Computed values

Calculations on the tenth transition state in the aqueous cleavage of the Si-N bond of Si(NH2)3-NHSi(OH)3 (a cluster model of silicon nitride) by water (helped by H3PO4) (3 further explicit waters, etchant at 1 mol/L, associative path; at this point: Si-N breaks) with B3LYP-D4/C-PCM yield a Si-N distance (bond to the leaving group) of 2.825 Å and a magnitude of the imaginary frequency of 61 cm-1. Calculations on the fourth intermediate in the aqueous cleavage of the Si-N bond of Si(NH2)2-NH in the ring Si(NH2)2NH(SiH2NH) (a cluster model of silicon nitride) by water (helped by H3PO4) (3 further explicit waters, etchant at 1 mol/L, associative path; at this point: adduct) with B3LYP-D4/C-PCM yield a Si-N distance (bond to the leaving group) of 2.031 Å. Calculations on the first intermediate in the aqueous cleavage of the Si-N bond of Si(NHSiH3)(NH2)2-NH2 (a cluster model of silicon nitride) by acid hydrolysis with H3O⁺ (3 further explicit waters, etchant at 1 mol/L, associative path; at this point: adduct) with B3LYP-D4/C-PCM yield a Si-N distance (bond to the leaving group) of 1.962 Å, a Si-O distance (new bond) of 1.946 Å and an angle between the new bond and the bond to the leaving group of 177 degrees. With B3LYP-D4/C-PCM, we obtain for the first transition state in the aqueous cleavage of the Si-N bond of SiH-NH at a corner of the cage Si4(NH)6, whose other corners bear H (a cluster model of silicon nitride) by F⁻ (3 further explicit waters, etchant at 1 mol/L, associative path; at this point: Si-F forms) a Si-N distance (bond to the leaving group) of 1.761 Å, a magnitude of the imaginary frequency of 96 cm-1, a Si-F distance (forming bond) of 2.435 Å and an angle between the forming bond and the bond to the leaving group of 79 degrees. With B3LYP-D4/C-PCM, we obtain for the third intermediate in the aqueous cleavage of the Si-N bond of Si(NH2)2(OH)-NHSiH3 (a cluster model of silicon nitride) by acetic acid (3 further explicit waters, etchant at 1 mol/L, associative path; at this point: adduct) a Si-N distance (bond to the leaving group) of 1.732 Å. With B3LYP-D4/C-PCM, we obtain for the third intermediate in the aqueous cleavage of the Si-N bond of SiF3-NHSiH3 (a cluster model of silicon nitride) by HF with HCl (3 further explicit waters, etchant at 1 mol/L, its parts already together, associative path; at this point: adduct) a Si-N distance (bond to the leaving group) of 1.943 Å, a Si-O distance (new bond) of 1.906 Å and an angle between the new bond and the bond to the leaving group of 88 degrees. Calculations on the second transition state in the aqueous cleavage of the Si-N bond of Si(OH)3-NH2 (a cluster model of silicon nitride) by F⁻ (no further explicit waters, etchant at 1 mol/L, associative path; at this point: Si-N breaks) with B3LYP-D4/C-PCM yield a Si-N distance (bond to the leaving group) of 2.645 Å and a magnitude of the imaginary frequency of 114 cm-1. Calculations on the first-formed intermediate en route to Si-N bond rupture when H$_3$PO$_4$ attacks Si(NH$_2$)$_2$F-NH$_2$ (a cluster representing silicon nitride) in water (3 further explicit waters, etchant at 1 mol/L, associative path; at this point: adduct) with B3LYP-D4/C-PCM yield a Si-N distance (bond to the leaving group) of 1.989 Å, a Si-O distance (new bond) of 1.706 Å and an angle between the new bond and the bond to the leaving group of 84 degrees. With B3LYP-D4/C-PCM, we obtain for the third transition state for Si–N bond cleavage by aqueous H$_3$PO$_4$ in the silicon nitride cluster model Si(NHSiH$_3$)(NH$_2$)$_2$-NHSiH$_3$ (3 further explicit waters, etchant at 1 mol/L, associative path; at this point: Si-N breaks) a Si-N distance (bond to the leaving group) of 2.695 Å and a magnitude of the imaginary frequency of 96 cm-1. Calculations on the sixth transition state in the aqueous cleavage of the Si-N bond of Si(NH2)3-NHSiH3 (a cluster model of silicon nitride) by water (helped by NH4⁺) (3 further explicit waters, etchant at 1 mol/L, associative path; at this point: Si-N breaks) with B3LYP-D4/C-PCM yield a Si-N distance (bond to the leaving group) of 2.499 Å and a magnitude of the imaginary frequency of 126 cm-1. With B3LYP-D4/C-PCM, we obtain for the sixth intermediate in the aqueous cleavage of the Si-N bond of Si(NH2)F2-NH2 (a cluster model of silicon nitride) by water (helped by H3PO4) (3 further explicit waters, etchant at 1 mol/L, associative path; at this point: adduct) a Si-N distance (bond to the leaving group) of 1.932 Å. Calculations on the fifth intermediate in the aqueous cleavage of the Si-N bond of Si(NH2)3-NHSiH3 (a cluster model of silicon nitride) by acetic acid (3 further explicit waters, etchant at 1 mol/L, associative path; at this point: adduct) with B3LYP-D4/C-PCM yield a Si-N distance (bond to the leaving group) of 2.025 Å. With B3LYP-D4/C-PCM, we obtain for the third transition state in the aqueous cleavage of the Si-N bond of Si(NHSiH3)3-NH2 (a cluster model of silicon nitride) by HF with HCl (3 further explicit waters, etchant at 1 mol/L, its parts already together, associative path; at this point: Si-N breaks) a Si-N distance (bond to the leaving group) of 2.778 Å and a magnitude of the imaginary frequency of 77 cm-1. With B3LYP-D4/C-PCM, we obtain for the second transition state in the aqueous cleavage of the Si-N bond of Si(NH2)2(OH)-NHSiH3 (a cluster model of silicon nitride) by water (helped by H2SO4) (3 further explicit waters, etchant at 1 mol/L, its parts already together, associative path; at this point: H transfer) a Si-N distance (bond to the leaving group) of 1.715 Å and a magnitude of the imaginary frequency of 696 cm-1. Calculations on transition state 2 of the aqueous-phase Si(NH$_2$)$_3$-N(CH$_3$)$_2$ + HF reaction (Si–N scission, cluster model of SiCN) (3 further explicit waters, etchant at 1 mol/L, associative path; at this point: Si-N breaks) with B3LYP-D4/C-PCM yield a Si-N distance (bond to the leaving group) of 3.378 Å and a magnitude of the imaginary frequency of 64 cm-1. With PBE0-D3(BJ), we obtain for gaseous Si(NHMe)4 a Si-N distance (centre to ligand) of 1.717 Å, an intrinsic atomic orbital charge on the central Si of 1.51 e and a Bader charge on the central Si of 3.16 e.